First-principles data

Calculations on a neutral Ga vacancy in Mg2AuGaSe4 (space group I-42m) (32-atom cell) with DFT (PBEsol) (remark: doubtful: the moment doesn't fit the electron count, so bands are partly filled on this k-mesh) yield a calculated largest eigenvalue gap in the neighborhood of the Fermi level of 0.911 eV and a calculated ε(lowest unoccupied) − ε(highest occupied) of 0.000 eV.

With DFT (PBEsol), we obtain for Va_Sc[0] in tetragonal Sc2IrCo (space group P4/mmm) (32-atom cell) (remark: doubtful) a total magnetization of the cell of 0.000 μ_B.

Calculations on triclinic Rb5SrK2Zn4Ge4 (space group P1) (close pair) with HSE06 hybrid DFT yield a calculated largest eigenvalue gap in the neighborhood of the Fermi level of 0.362 eV and a maximum local spin moment of 0.042 μ_B.

With r2SCAN+SOC, we obtain for the (10-10) surface of SrPd2Ga (space group P63/mmc) (11.3 Å film) (remark: doubtful: it includes the strain energy of another functional's geometry) a surface energy per unit area of 1.25 J m⁻².

With HISS, we obtain for a (1 0 0) slab of tetragonal MgAg2TiSe4 (space group I-4) (11.8 Å film) an electron affinity χ of 4.31 eV.

With r2SCAN meta-GGA, we obtain for the (110) surface of Ca4Au5In (space group P4/mmm) (7.6 Å film) an electron work function of 3.12 eV.

Calculations on Va_Hg[0] in triclinic CdHgZn2Se4 (space group P1) (32-atom cell) with r2SCAN meta-GGA (remark: doubtful: the moment doesn't fit the electron count, so bands are partly filled on this k-mesh) yield a total magnetization of the cell of 0.502 μ_B and a maximum local spin moment of 0.100 μ_B.

Calculations on a (1 1 0) slab of cubic Cs2RuCl6 (space group Fm-3m) (14.3 Å film) with r2SCAN+D3(BJ) yield a calculated VBM–CBM gap of 0.19 eV.

With HSEsol, we obtain for Bi_Ge in hexagonal Hf3Ti2Ge3 (space group P6_3/mcm) (1 in 12) a N(E) within ~0.4 eV of E_F of 0.402 states/eV per atom.

Calculations on Ru_Ir in tetragonal Cs3IrO4 (space group I4/mmm) (1 in 4) with r2SCAN+rVV10 yield a total magnetization of the cell of 7 μ_B and a maximum local spin moment of 0.787 μ_B.

Calculations on monoclinic Sc4Mn4Si3Ge (space group Pm) with r2SCAN meta-GGA yield a net spin moment of 1.13 μB per atom.

Calculations on Sn_Ge in monoclinic Ag2HgGeSSe3 (space group Cm) (1 in 4) with PET-MAD-S 1.6 (machine-learned potential) yield a ΔE_sub of -0.24 eV.

Calculations on tetragonal Sc4FeAl3 (space group P4/mmm) with DFT (PBEsol) (remark: without LO-TO splitting) yield a highest-frequency Γ mode without LO–TO splitting of 329 cm⁻¹.

Calculations on orthorhombic Zr6AlCrO2 (space group Amm2) with WC yield a calculated VBM–CBM gap of 0.00 eV.

Calculations on orthorhombic Tl2S2Te (space group Cmc2_1) with DFT (PBEsol) yield a volume per atom of 26.7 Å^3/atom.

Calculations on a (1 0 0) slab of orthorhombic CdHg4SeTe4 (space group Imm2) (9.1 Å film) with PET-OMAD-S (machine-learned potential) yield a surface energy per unit area of 0.17 J m⁻².

With r2SCAN meta-GGA, we obtain for a (1 0 0) slab of tetragonal MgRh2Zn2 (space group P4/mbm) (6.9 Å film) a mean nearest-neighbour (NN) spacing of 2.535 Å, a slab thickness d between the centres of the outermost atoms of 5.805 Å and a minimum distance between any two atoms of 2.493 Å.

Calculations on the (11-20) surface of ZrNbW2N4 (space group P-6m2) (7.3 Å film) with vdW-DF-cx yield a calculated VBM–CBM gap of 0.00 eV.

With PET-MAD-S 1.6 (machine-learned potential), we obtain for Ge_Al (site 2 of 2) in tetragonal La12AgAl3 (space group P4/mmm) (1 in 6) a ΔE_sub of -0.67 eV.

With BEEF-vdW, we obtain for Mg2WTeO8 (space group P2) a calculated VBM–CBM gap of 2.89 eV.

Calculations on trigonal CaScCu2Ge2 (space group P-3m1) with MS-PBEl yield a formation energy from the elements of -0.59 eV/atom.

Calculations on In_Tl (site 2 of 2) in monoclinic NaTl3Cu4Te2O12 (space group C2/m) (1 in 6) with DFT (PBEsol) (remark: not the ground state) yield a total magnetization of the cell of 6 μ_B and a maximum local spin moment of 0.545 μ_B.

With HSE06 hybrid DFT, we obtain for Rh4ScSn7 (space group Imma) (middle pair) (remark: doubtful: it includes the strain energy of another functional's geometry) a pair interaction energy (negative = attractive) of 0.272 eV.

Calculations on Mn3Al9Si (space group P63/mmc) with DFT-LDA (remark: doubtful: it includes the strain energy of another functional's geometry) yield a formation energy from the elements of -0.29 eV/atom.